Task: estimate the r²SCAN result for a (3 1 -2)-oriented surface of monoclinic SrCa4O5 [#12].
Answer: ionization energy 4.08 eV